First-principles data

formula  symmetry  case  theory  remark  result
surface reaction CH$_3$OH* → CH$_3$* + OH* on Ir(111) precovered with 1.9 (Cp)/nm²  -  surface cell area 1.61 nm²  optB88-vdW//rev-vdW-DF2  the same calculation in rev-vdW-DF2 missed its lab check on clean surfaces' barriers; the layer has a lower arrangement that the search missed  activation barrier relative to the adsorbed reactant 1.86 eV; reverse reaction barrier with respect to separately adsorbed products 2.05 eV; saddle-point energy with respect to the gaseous reactant 1.23 eV
alpha-gallium nitride  -  Sc$_{Ga}$-F$_{i}$ associate, charge 0, spin 1/2, about Cs symmetry, nucleus: N with 3 Ga at 1.89 to 1.95 Å and 1 F at 2.17 Å, with the most spin  DD-PBE0 on HSE06 geometries  this charge is never the stable one  isotropic ¹⁴N hfcc 30.2 MHz; nitrogen-14 anisotropic hyperfine parameter (A∥ − a)/2 38.4 MHz; ¹⁴N nuclear quadrupole coupling constant 3.89 MHz; N↑ − N↓ in the atom's Voronoi cell 0.791 electrons
single platinum adatom at an A-type step, with its square microfacet, on Os(0001)  -  -  RPBE  the same calculation in r2SCAN+rVV10 missed its lab check on metal adatoms  adsorption energy at the step foot, relative to the free atom (negative = bound) -5.872 eV
bare AlN(10-10)  -  ordered monolayer of the thiol C11H22S (R-SH → RS* + H*, R = undec-10-enyl, H* on a surface anion), 4.32 molecules per nm², 2 per cell  BEEF-vdW on rev-vdW-DF2 geometries  this kind of calculation missed its lab check; such changes were mostly too negative  ΔΦ (vacuum level shift, no band bending) 0.00 eV
B-niobium pentoxide  C2/c  point defect As$_{i}$  DD-RSH-CAM  a lower state may be missing; this method missed its lab check  E$_{CBM}$ - E(2+/3+) 0.65 eV; E$_{CBM}$ - E(1-/2+) 0.64 eV
amorphous-phase Ga$_2$O$_3$  -  O atom (bonded to 3 Ga; 2.34 Å from the defect) at an O vacancy with one H 3.0 Å away (charge -1; as H on metal; the missing O was bonded to 3 Ga; the metals nearest to the vacant site are Ga at 1.5 Å, Ga at 1.8 Å, Ga at 2.3 Å, Ga at 3.2 Å and Ga at 3.5 Å)  LAK on r2SCAN geometries  such values missed their lab check; a learned potential made the glass; metals trap two of the electrons  NQCC C_Q for ¹⁷O 6.07 MHz
hydroxylated monoclinic HfO2(001), with 7.6 bridging OH per nm², then modified (OH replaced by F: 0.9 per nm²)  -  recoil ejection of Hf from the surface, Hf launched straight out along the surface normal, E$_{recoil}$ = 17.22 eV, 5×Hf-O + 1×Hf-F bonds, 1.75 Å under the highest atom, A = 1.06 nm², T = 0 K, one run  r2SCAN molecular dynamics  may be off, as the trajectory didn't conserve energy well  net potential-energy increase ΔE$_p$ after 135.95 fs 10.09 eV; net potential-energy increase ΔE$_p$ after 174.29 fs 10.21 eV; net potential-energy increase ΔE$_p$ after 211.62 fs 11.57 eV; net potential-energy increase ΔE$_p$ after 248.35 fs 12.12 eV
amorphous In-Zn-O with In:Zn = 1:3  -  Zn atom (bonded to 4 O at 1.92 to 1.99 Å) (the higher in coupling of 2 such), non-defective cell, melt-quench realization 6  DFT (r2SCAN)  such values missed their lab check; a learned potential made the glass  QCC C_Q for Zn-67 19.4 MHz; quadrupole asymmetry parameter η 0.10
InGaZnO$_4$ in a low-density amorphous state at 4.75 g/cm³  -  O atom (bonded to 1 In, 1 Ga and 1 Zn; to 2 In, 1 Ga and 1 Zn without the defect; 3.94 Å from the defect) at an O vacancy (charge +2; the missing O was bonded to 3 In and 1 Ga; nearest metals In at 2.0 Å, In at 2.2 Å, Ga at 2.4 Å, In at 2.8 Å and Zn at 3.6 Å)  HSE06 on r2SCAN geometries  such values missed their lab check; a learned potential made the glass; includes a lasting rearrangement of the glass  NQCC C_Q for ¹⁷O 4.64 MHz
baddeleyite (zirconia)  -  point defect Ag$_{Zr}$, charge +2, spin 1/2, about C1 symmetry, nucleus: O with 3 Zr at 2.17 to 2.24 Å, with the most spin  DD-PBE0 on HSE06 geometries  a lower, rearranged state exists  isotropic ¹⁷O HFCC -44.0 MHz; electron–nuclear dipolar coupling constant T for ¹⁷O (A∥ = A$_{iso}$ + 2T) -118 MHz; ¹⁷O quadrupolar coupling constant C$_Q$ -12.9 MHz; N↑ − N↓ in the atom's Voronoi cell 0.777 electrons
surface reaction NH$_3$_ad → NH$_2$_ad + H_ad on Si-terminated TaSi$_2$(10$\bar{1}$2) in the presence of 7.9 coadsorbed N per nm²  -  surface cell area 1.53 nm²  harmonic transition-state theory on rev-vdW-DF2  this method missed its lab check on clean surfaces' barriers; the barrier may be too high, as the path starts above the reactants' lowest state; the surface itself rearranges; the layer rearranges into a higher form than its reference, and a lower one may exist; the search may have missed a lower arrangement of the layer; may include a further rebuilding of the surface; any barrier to entering the layer is left out  log10 of the probability of reaction per impinging gas molecule at 300 °C, provided the layer does not block it -1.6
the aqueous reaction CH3C(O)OOH + SiF(OH)2(CH2SiH3) → CH3COOH + SiF(OH)2(OCH2SiH3)  -  undissociated molecules at 1 mol/L in pure water, no explicit solvent  DLPNO-CCSD(T)/CBS//B3LYP-D4 plus ωB97M-V/SMD solvation  checked against only a few measurements  Gibbs free energy change for the reaction at 25 °C -309.1 kJ/mol
α-cristobalite SiO$_2$(101) surface with 4.9 single silanol groups per nm²  -  band of the Si-O stretch of OH bonded to Si (mixed with the bend of OH bonded to Si; motion of the slab's own bonds; the higher in wavenumber of 2 such; one mode per cell) at the reacting site after the step O-Hf(C5H5)(NMe2)2* → O-HfH(C5H5)(NMe2)* + MeN=CH2 (earlier: HfCp(NMe2)3 binds at O-H and loses NMe2 as HNMe2), cell area 1.6 nm²  rev-vdW-DF2  not checked against measurements; the product may have lower forms  infrared intensity per cell for polarization perpendicular to the surface 2.9 km/mol
β-Si3N4  P63/m  vacancy of N next to interstitial H, on the N site with 3 Si neighbours at a mean 1.74 Å, net spin 0 μB at charge 0 and 1 μB at charge -1, in a metastable form at charge 0  HISS  one charge is never the lowest (negative U); this method missed its lab check  E(1-/0) - E$_{VBM}$ 4.56 eV; E$_{CBM}$ - E(1-/0) 2.06 eV
second intermediate in the aqueous cleavage of the Si-Ge bond of Si(OH)2-Ge on an edge of a ten-atom cage cut from silicon and capped with H, as on a (100) face, with Si elsewhere (a cluster model of SiGe) by HF2⁻  -  3 further explicit waters, etchant at 1 mol/L, associative path; at this point: with the bond broken and a new group on the center  ωB97M-V/SMD//B3LYP-D4  -  IAO atomic charge at the Si centre 1.60 e; IAO atomic charge on the departing Ge atom -0.48 e; Si-F WBO (newly formed bond) 0.62
SiO$_2$ on pseudomorphic Si$_{0.75}$Ge$_{0.25}$(110) with the in-plane lattice constant of Si  -  Si dangling bond (backed by three Si, a centre of the Pb family) near the interface, 0.7 Å into the Si0.75Ge0.25 from interface 2, total charge -1, reaction: Si-H + H in a bond of the channel → bare Si + H2  hybrid DFT (HSE06)  one path at one site in one model; the bonds that change differ from those named; this method missed its lab check  energy of the final state relative to the initial state -0.14 eV
SiH$_3$N(CH$_3$)$_2$* → N(CH$_3$)$_2$* + SiH$_3$* on C54-TiSi$_2$(111) (Si-terminated) with 5.9 I/nm² preadsorbed  -  surface cell area 1.36 nm²  harmonic transition-state theory on r2SCAN+rVV10//rev-vdW-DF2  the same calculation in rev-vdW-DF2 missed its lab check on clean surfaces' barriers; the layer has a lower arrangement that the search missed; the surface itself rearranges; any barrier to entering the layer is left out; may be too fast, as any rise to the separated fragments isn't counted  log10 of the probability of reaction per impinging gas molecule at 300 °C, provided the layer does not block it -8.2
bare RuO2(110)  -  ordered monolayer of the thiol C4H10S (R-SH → RS* + H*, R = butyl, H* on a surface anion), 3.4 molecules per nm², 2 per cell  rev-vdW-DF2  not checked against measurements; r2SCAN+rVV10's magnetism here may be an artefact  substrate work function before coating 5.68 eV
ordered Hf$_{0.5}$Zr$_{0.5}$O$_2$  Cmmm  point defect Ce$_{Hf}$  r2SCAN with HSE06 band edges  less sure for a partly filled d or f shell; the host's gap may be too narrow; not checked against measurements  E(1-/0) - E$_{VBM}$ 3.55 eV; E$_{CBM}$ - E(1-/0) 1.75 eV
3C-SiC  F-43m  B on C's site next to B on C's site, 3C polytype, charge +1, spin 1/2, about Cs symmetry, nucleus: Si with 3 C at 1.86 to 1.90 Å and 1 B at 2.14 Å, 2.14 Å from the atom with the most spin, mean of 2 alike  DD-PBE0 on HSE06 geometries  probably depends on the cell's size  N↑ − N↓ in the atom's Voronoi cell 0.024 electrons
reaction MoCp2Cl2* → MoCp2Cl* + Cl* on Mo(110) precovered with 11.4 H per nm²  -  surface cell area 1.75 nm²  harmonic transition-state theory on rev-vdW-DF2  this method missed its lab check on clean surfaces' barriers; an adsorbed state may be short-lived; may be too fast, as any rise to the separated fragments isn't counted  log10 of the forward rate constant in s⁻¹ at 200 °C 12.4; log10 of the forward rate constant in s⁻¹ at 300 °C 12.5; log10 of the forward rate constant in s⁻¹ at 400 °C 12.5
Nb$_2$N (diniobium nitride)  P$\bar{3}$1m  point defect Cr$_{Nb}$  PBEsol on r2SCAN geometries  -  magnetic moment on the Cr atom 1.32 μ_B
surface-hydroxylated (0001) α-Al$_2$O$_3$ (areal density of bridging OH = 15.3 nm⁻²)  -  Si atom (in a molecule with no bond to the surface; bonded to 2 N and 2 C) of intact adsorbed SiMe2(NMe2)2, adsorption density 0.73 nm⁻²  HSE06 ΔSCF on r2SCAN+rVV10 geometries  not checked against measurements  Si 2p3/2 CLS w.r.t. Si coordinated to 2 N and 2 C in the free Me2Si(NMe2)2 molecule -0.39 eV
amorphous 3:2:1 indium-gallium-zinc oxide  -  Ga atom (with a share of the trapped electrons; neighbours O at 1.81, 1.88 and 1.89 Å; nearest metal Zn at 2.70 Å; 3.35 Å from the defect) at interstitial H (charge -1; as a hydroxyl; nearest metals Zn at 2.2 Å, Zn at 2.4 Å, Zn at 2.5 Å, In at 3.0 Å and In at 3.1 Å)  LAK ΔSCF on r2SCAN geometries  not checked against measurements; a learned potential made the glass; the structure isn't a minimum in HSE06; it may ionize in a larger cell; metals trap two of the electrons, and in HSE06 such forms are almost never as stable as charge +1; without the cell's charged background, about 0.2 eV higher per unit of positive charge  ΔE$_B$(Ga 2p) with respect to the pristine-film Ga average -0.53 eV
hydroxylated anatase TiO$_2$(001) surface (4.7 terminal OH/nm²)  -  C atom (bonded to 2 H, C and S) of intact adsorbed HexSH, adsorption density 0.78 nm⁻²  r2SCAN on r2SCAN+rVV10 geometries  the real surface's full reconstruction is left out  Q$_{Bader}$ of C (ground state) -0.07 e; QTAIM charge of C in the presence of the core hole, including the hole's charge -1.08 e; Bader electrons gained by the adsorbate upon core-hole creation (overestimates the charge transfer) 0.13
BN  F-43m  S on N's site next to interstitial H, charge 0, atom: N with 4 B at 1.54 to 1.57 Å, 1.9 Å from the defect  HSE06 ΔSCF on r2SCAN geometries  such values missed their lab check  N 1s core-level binding energy shift from the defect-free crystal -0.47 eV
monoclinic (P21/c) ZrO2 with Sr on 3.12% of the cation sites, compensating vacancies on 1.56% of the O sites and uncompensated vacancies on 3.12% of the O sites  -  stress-free, one quasi-random Zr31SrO61 cell  r2SCAN+rVV10  not checked against measurements  mean static dielectric constant at fixed strain 20.3; direction-averaged optical permittivity 5.46; lowest eigenvalue of the clamped static dielectric tensor 16.6; intermediate principal value of the clamped static dielectric tensor 21.2; largest eigenvalue of the static dielectric tensor at fixed strain 23.1
bare Ge(100), with buckled dimers (p(2×2))  -  N atom (bonded to 2 C and Hf; one of 2 alike) of intact adsorbed Hf(NMe2)4, coverage 0.78 per nm²  PBEsol ΔSCF on r2SCAN+rVV10 geometries  its lab check passed, but had no case like this  N 1s core ionization energy (relative to the vacuum level of the surface with no adsorbate, calibrated using one experimental peak) 403.21 eV
Nb (niobium)  Im$\bar{3}$m  H-N pair (interstitial H and interstitial N), separated by 3.38 Å, 1 host atom adjacent to both, 4 Nb around H, 6 Nb around N, 108-site supercell  DFT (r2SCAN)  not checked against measurements; the interaction reaches far, so further shells and periodic images may matter  E$_b$ (positive if bound) 0.005 eV
Σ3 (111)[1$\bar{1}$0] symmetric tilt grain-boundary diffusion of the substitutional In–vacancy pair, vacancy on Ni sites, in CsCl-type NiAl  -  -  DFT (PBEsol)  not checked against measurements; a lower path may exist  migration activation energy E$_a$,m parallel to [1$\bar{1}$0] 3.04 eV; migration activation energy E$_a$,m parallel to [11$\bar{2}$] 3.04 eV; excess migration barrier over bulk for the easiest direction 0.43 eV; migration barrier in the easiest direction minus the bulk's, plus the segregation energy -1.28 eV
Mg diffusion along the Σ13 (320)[001] symmetric tilt grain boundary in fcc Cu  -  -  RPBE  the same calculation in r2SCAN missed its lab check  energy penalty for substitutional occupancy by Mg relative to its most stable state there 0.00 eV; energy difference between the substitutional Mg–vacancy pair on Cu sites and the most stable state of Mg there 0.15 eV; Mg interstitial(cy) energy relative to the Mg ground-state configuration there 0.16 eV
added In atom in a-Ta$_3$N$_5$  -  Fermi level at the middle of the band gap  DFT (r2SCAN)  not checked against measurements; a learned potential made the glass  charge state with the lowest formation energy 3 e